DFT results

When LiTi2Fe6O13 (P1) is calculated with r2SCAN meta-GGA, the maximum local spin moment is 4.110 Bohr magnetons.